Computed values

With PBE+D3(BJ), we obtain for a free-standing 2D crystal of ordered W0.5Mo0.5SSe in No. 8 (1 layer thick) a cleavage energy of 0.5 J/m2.

Calculations on ordered InAs0.2Sb0.8 in No. 119 with DFT (PBE) yield a lowest optical phonon at the zone centre (negative if imaginary) of 35.20 cm⁻¹.

With DFT (PBEsol), we obtain for Ga incorporated on the C sublattice (site 2 of 2) in GeC3O8 in No. 5 (1/6 substitution) a net spin moment of the cell of 1 μB and a largest spin moment on one atom of 0.144 μB.

Calculations on Al substituting for Ti (site 1 of 2) in HfZrTi2O8 in Cm (1 in 6) with DFT (PBEsol) yield a net spin moment of the cell of 1 μB and a largest spin moment on one atom of 0.192 μB.